Calculated properties

compound & system & functional & remark & breaking Si-H bond distance at the TS [Å] & TS imaginary mode frequency with a frozen slab (absolute value) [cm^-1] & net Bader charge of the adsorbate at the transition state [e] & zero-point energy correction to the forward activation energy [eV] \\
\hline
elementary step *SiH$_3$N(CH$_3$)$_2$ → *SiH$_2$N(CH$_3$)$_2$ + *H on Si-terminated C54-TiSi$_2$(111) in the presence of 1.7 preadsorbed C$_6$H$_6$ per nm² & lateral cell area: 1.82 nm² & rev-vdW-DF2 & - & 2.24 & 338 & -0.94 & -0.04 \\
the reaction SiH2I2* → SiHI2* + H* on Ru/Si-terminated CsCl-type RuSi(110) precovered with 14.4 Si per nm² & 0.97 nm² cell & rev-vdW-DF2 & the surface itself rearranges & 1.68 & 147 & -0.38 & -0.09 \\